Computed values

Within ωB97X-D3(BJ), gaseous MoOCl(OMe)⁺ (doublet, cation of: chloro(methoxo)oxomolybdenum) is found to have a min. Mo-O distance (centre to ligand) of 1.629 Å, a longest centre–ligand distance r$_{max}$(Mo–O) of 1.769 Å, a Mo-Cl internuclear distance of 2.187 Å, a smallest Cl–Mo–O valence angle of 113 deg, a widest Cl–Mo–O angle of 117 deg and an oxygen–molybdenum–oxygen angle of 112 deg.
gaseous MoO2Cl2(OMe2)⁻ (doublet, in loosely held pieces, anion of: dichloro(dimethyl ether)dioxomolybdenum) was studied in ωB97X-D3(BJ), where its minimum internuclear distance r$_{min}$(Mo–O) equals 1.701 Å and its minimum internuclear distance r$_{min}$(Mo–Cl) equals 2.352 Å.
Within ωB97X-D3(BJ), gaseous MoO2Cl2(NHMe2)⁺ (doublet, in loosely held pieces, cation of: dichloro(dimethylamine)dioxomolybdenum) is found to have a minimum internuclear distance r$_{min}$(Mo–O) of 1.651 Å, a minimum internuclear distance r$_{min}$(Mo–Cl) of 2.213 Å and a Mo-N internuclear distance of 4.195 Å.
Within ωB97X-D3(BJ), gaseous Mo(OAc)2⁻ (sextet, anion of: bis(acetato)molybdenum) (remark: a ground state's spin is unsure) is found to have a min. Mo-O distance (centre to ligand) of 2.154 Å, a longest centre–ligand distance r$_{max}$(Mo–O) of 2.956 Å, a min ∠O-Mo-O of 49 deg and a widest O–Mo–O angle of 177 deg.